Simulation summary

monoclinic hafnium oxide, point defect Fe_i, charge +1, spin 3/2, about Ci symmetry, nucleus: O with 1 Fe at 2.04 Å and 3 Hf at 2.12 to 2.16 Å, 2.04 Å from the atom with the most spin, mean of 2 alike; r2SCAN on HSE06 geometries; quadrupole coupling eQVzz/h of ¹⁷O: 1.63 MHz; net spin on the atom (in its Voronoi cell): 0.047 electrons